DFT results

r2SCAN meta-GGA run on Na2YHgF8 (space group #2) finished: energy of formation = -2.91 eV per atom
r2SCAN meta-GGA run on RbK2RuO4 (space group I-4) finished: energy of formation = -1.39 eV per atom
r2SCAN meta-GGA run on Ba3In7Sn4 (space group #12) finished: energy of formation = -0.45 eV per atom
r²SCAN+rVV10 run on Cs2Yb2BiAs (space group #99) finished: energy of formation = -0.93 eV per atom
r²SCAN+rVV10 run on C16H18Cl2N2OZn (space group #2) finished: energy of formation = -0.20 eV per atom
r2SCAN meta-GGA run on NiPS (space group #14) finished: energy of formation = -0.36 eV per atom
r²SCAN+rVV10 run on C5H6MnN8 (space group #43) finished: energy of formation = 0.06 eV per atom
r2SCAN meta-GGA run on ordered Sr1.5Ca0.5NpN3 (space group #12) finished: energy of formation = -1.32 eV per atom
r²SCAN+U run on CoGaWO6 (space group #102) finished: energy of formation = -1.86 eV per atom
r²SCAN+U run on NaLiMn(CO3)(PO4) (space group #4) finished: energy of formation = -2.20 eV per atom
r2SCAN meta-GGA run on Ba5ZnIn2 (space group #55) finished: energy of formation = -0.33 eV per atom
r²SCAN+U run on CrV3Sb2(PO4)6 (space group P1) finished: energy of formation = -2.35 eV per atom
r²SCAN+U run on Cr(SO4)F (space group P-1) finished: energy of formation = -2.04 eV per atom
r²SCAN+U run on Na2YVF8 (space group #65) finished: energy of formation = -3.53 eV per atom
r²SCAN+rVV10 run on C4H4CdCl2N6 (space group C2/c) finished: energy of formation = -0.09 eV per atom
r²SCAN+rVV10 run on Ba6Rh2As (space group #12) finished: energy of formation = -0.49 eV per atom
r2SCAN meta-GGA run on TiVFe (space group #38) finished: energy of formation = -0.12 eV per atom
r²SCAN+rVV10 run on Cd2BiI (space group #122) finished: energy of formation = -0.16 eV per atom
r²SCAN+rVV10 run on InSeCl (space group P21/c) finished: energy of formation = -1.04 eV per atom
r2SCAN meta-GGA run on Sc2SnO2 (space group I4/mmm) finished: energy of formation = -2.68 eV per atom
r²SCAN+rVV10 run on Na3Ca2EuBiSb2 (space group #38) finished: energy of formation = -0.92 eV per atom
r2SCAN meta-GGA run on Cs2C3HO3N3·2H2O (space group #44) finished: energy of formation = -1.03 eV per atom
r2SCAN meta-GGA run on ordered K2MgSn0.5Ge0.5 (space group #38) finished: energy of formation = -0.20 eV per atom
r²SCAN+rVV10 run on Nb4S9Br8 (space group #107) finished: energy of formation = -0.92 eV per atom